Simulation summary

Q: What does r2SCAN+rVV10 with HSE06 band edges give for Se vacancy in Cs2CdSn3Se8 (space group P212121) (site 4a at 0.03 0.87 0.46, in the growth that favours it most) (remark: further charges may be stable)?
A: The energy of formation for net charge +2 with the electron chemical potential at the VBM is 0.14 eV, the energy of formation for net charge +1 with the electron chemical potential at the VBM is 0.41 eV and the energy of formation for net charge 0 with the electron chemical potential at the VBM is 0.71 eV.

Q: What does r2SCAN meta-GGA give for the (101) surface of Pd2Be (space group I4/mmm) (ending in half a plane of Be over Pd)?
A: The direction-averaged surface stress (tensile positive) is 0.9 N/m.